1. amorphous InGaZnO4 surface with an OH density of 6.9 nm⁻², reaction O-TaCl4* + H2O → O-TaCl3(OH)* + HCl (co-reactant's ligand exchange; following O-H* + TaCl5 → O-TaCl4* + HCl; the grafted Ta is bonded to one O and one OH of the surface), A = 1.16 nm² per surface cell: transition-state theory on RPBE//r2SCAN+rVV10 (remark: r2SCAN+rVV10 missed its lab check on barriers; a higher saddle may lie on the way; one patch of a glass that a learned potential made) lg(r/s⁻¹) per free surface site, gas → TS, 1 Torr, 200 °C -3.4, lg(r/s⁻¹) per free surface site, gas → TS, 1 Torr, 300 °C -2.4, lg(r/s⁻¹) per free surface site, gas → TS, 1 Torr, 400 °C -1.6